First-principles data

We ran r2SCAN meta-GGA on Zr6C3O2 in C2/m and found that its lattice parameter along the a axis is 5.714 Å, its unit cell dimension b is 9.885 Å and its length of lattice vector c is 5.695 Å. When the (100) surface of Ga2BAs2Sb in Imm2 (3.9 Å film) is calculated with HSE06 hybrid DFT, the theoretical VBM–CBM gap is 2.04 eV. When Cl_Se (site 2 of 4) in Hf2ZrSnSe8 in P2/m (1 in 16) is calculated with rVV10, the density of states within about 0.4 eV of the Fermi energy is 0.158 states/eV per atom. When V_Ag (q = 0) (site 3 of 4) in Ag7Al in P4/mmm (32-atom cell, Ag-rich) is calculated with PET-OMat-S (machine-learned potential), the formation energy is 0.77 eV. When Ge substituting for In (site 1 of 2) in Pd12In3Sn in P4/mmm (1 in 6) is calculated with N12, the density of states within about 0.4 eV of the Fermi energy is 0.684 states/eV per atom. When BaIrGa2 in P63/mmc is calculated with HSEsol, the density of states within about 0.4 eV of the Fermi energy is 0.568 states/eV per atom. When NbW4Mo in Amm2 is calculated with r2SCAN meta-GGA, the lattice parameter along the a axis is 4.515 Å, the unit cell dimension b is 3.181 Å and the length of lattice vector c is 13.49 Å. We ran r2SCAN meta-GGA on a (010) surface slab of Ba2InPbP (about 10 Å thick (on the ordered crystal's own axes), with Al for the outermost In) and found that its ionization potential is 3.14 eV. We ran PET-MAD-S 1.6 (machine-learned potential) on the (001) surface of Zr2In in C2/m (13.8 Å film) and found that its surface formation energy is 1.57 J/m^2. When MgRhPdZn (110) in F-43m (4.3 Å film) is calculated with r2SCAN meta-GGA, the E_vac − E_F is 4.25 eV. We ran r2SCAN meta-GGA on V_Na (q = 0) (site 1 of 2) in Na2ScSbTe4 in P2/m (32-atom cell) and found that its average outward relaxation of the first-neighbor shell around the defect is -0.004 Å and its maximum displacement of a host atom from its unrelaxed position is 0.111 Å. We ran rVV10 on a 2D sheet of Pt3TeS5 in Cm (2 layers) (remark: doubtful) and found that its ionization potential is 4.94 eV. When Sc substituting for Sb in rhombohedral Sb in R-3m (1.85% Sc) is calculated with HSE06 hybrid DFT (remark: doubtful: the k-mesh, or the interpolation on it, may be too coarse), the density of states within about 0.4 eV of the Fermi energy is 0.123 states/eV per atom. When gallium phosphide (001) in P42/mnm (5.8 Å film) is calculated with DFT (PBEsol), the theoretical minimum vertical band gap is 0.822 eV. Experiment gives bulk GaP (F-43m) a smallest direct gap of 2.74 eV. We ran DFT (PBEsol) on Rh2CoCu2Al5 (010) in Amm2 (6.3 Å film) and found that its density of states within about 0.2 eV of the Fermi energy is 0.431 states/eV per atom, its maximum site-projected spin moment is 0.000 μB and its spin polarization P close to the Fermi level is 1.10 %. We ran MACE-MPA-0 (machine-learned potential) on Ca4PdIn in C2/c (remark: without LO-TO splitting) and found that its maximum zone-center phonon frequency (no LO-TO splitting) is 187 cm⁻¹. When Ga_In (q = 0) (site 2 of 3) in In3GaAs4 in P3m1 (32-atom cell, from the pure elements) is calculated with vdW-DF3-opt1 (remark: doubtful: it includes the strain energy of another functional's geometry), the formation energy is -0.16 eV. We ran DFT (PBEsol) on Fe2Co7Al3 in Immm (remark: doubtful) and found that its density of states within about 0.4 eV of the Fermi energy is 0.663 states/eV per atom. When S substituting for O (site 1 of 8) in HfTiGe2O8 in Pm (6.25% S) is calculated with HSE06 hybrid DFT, the lattice parameter along the a axis is 4.675 Å, the unit cell dimension b is 3.025 Å, the length of lattice vector c is 9.265 Å, the average distance from the dopant site to its 3 nearest neighbors is 2.239 Å and the atomic volume change ΔΩ/Ω_0 is 5.654 %. When Lu4Te3O4 in C2/m is calculated with r2SCAN meta-GGA (remark: doubtful: the k-mesh, or the interpolation on it, may be too coarse), the photon energy at which the absorption coefficient reaches 10 μm⁻¹ is 0.864 eV, the reflectivity R(λ = 589 nm) is 12.88 %, the refractive index n (λ = 589 nm) is 2.059 and the extinction coefficient k at 589 nm is 0.310. We ran r2SCAN meta-GGA on Hg2GeTe4 in I-4 and found that its lattice parameter along the a axis is 6.176 Å and its length of lattice vector c is 12.33 Å. We ran r2SCAN meta-GGA on V_Pb (q = 0) (next to 2 S, 1 Se and 3 Te) in Pb4SSeTe2 in P2/m (32-atom cell) and found that its theoretical largest energy gap near the Fermi level is 1.011 eV and its theoretical energy gap between occupied and unoccupied states is 0.000 eV. When the (10-10) surface of Ti3Co2Cu3 in P-62m (16.8 Å film) is calculated with HSE06 hybrid DFT, the theoretical VBM–CBM gap is 0.00 eV. We ran PBEsol+DMFT on Na6FeS4 in P63mc and found that its max. long-lived d moment (PM state) is 3.355 μB and its largest instantaneous d-shell moment m_inst is 3.424 μB. We ran optPBE-vdW on Ti2Pt3Zn2 (0001) in R-3m (6.6 Å film) and found that its theoretical VBM–CBM gap is 0.00 eV. When P_S (site 3 of 3) in TeS in P1 (1 in 12) is calculated with HSE06 hybrid DFT, the theoretical largest energy gap near the Fermi level is 0.795 eV and the theoretical energy gap between occupied and unoccupied states is 0.000 eV. When Ge4S2SeTe (11-20) in R3m (5.9 Å film) is calculated with PET-OMat-S (machine-learned potential), the surface formation energy is 0.31 J/m^2. When Bi_Sn in Hf6MnSn2 in P-62m (1 in 6) is calculated with HSE06 hybrid DFT (remark: doubtful), the substitution energy is 0.57 eV. When Sn_Si (next to 2 Co, 2 Ni and 6 Si) in RuCo2Ni2Si10 in I4/mmm (5% Sn) is calculated with DFT (PBEsol) (remark: doubtful: this method may have relaxed the cell to another structure than the given one), the density of states within about 0.4 eV of the Fermi energy is 0.319 states/eV per atom. We ran DFT (PBEsol) on TiNb3Mo5 in Imm2 and found that its volume per atom is 16.0 A^3/atom. We ran r2SCAN meta-GGA on Ti2Mn8AlGa in P-4m2 and found that its density of states within about 0.4 eV of the Fermi energy is 1.159 states/eV per atom and its TiMn4Al–TiMn4Ga mixing energy (F-43m endmembers as reference) is -0.646 meV/atom. We ran r2SCAN+D3(BJ)-ATM on Si_Sb in Zn2Sn2P3Sb in C2 (1 in 4) (remark: doubtful: it includes the strain energy of another functional's geometry) and found that its substitution energy is 1.03 eV.